Calculated properties

We ran HISS on Au on the Pt site (AuPt) in In₃PtY₄ in P4/mmm (1 in every 4 substituted) and found that its density of states within about 0.4 eV of the Fermi energy is 0.430 states/eV per atom.
When neutral antisite Al on the Mn sublattice (Al_Mn) in Al₂Ir₂Mn₂VTa in P-4m2 (periodic cell with 32 atoms) is calculated with HSE06 hybrid DFT, the density of states within about 0.4 eV of the Fermi energy is 0.287 states/eV per atom.
When Hf on the Bi site (HfBi) in anti-ThCr2Si2-type BiLa₂O₂ (11.1% Hf doping) is calculated with DFT (PBEsol), the density of states within about 0.4 eV of the Fermi energy is 0.304 states/eV per atom.
We ran HSE06 hybrid DFT on rubidium substituting for potassium in K2HfTaO6 in No. 225 (substitution level 1/8) and found that its density of states within about 0.4 eV of the Fermi energy is 0.402 states/eV per atom.